Simulation summary

Task: estimate the HSE06 with spin-orbit coupling where it matters, at 300 K result for TlPbBiMg3In2O12 (space group R3) (carriers: electrons).
Answer: density-of-states mass of the electrons in HSE06 0.28 mₑ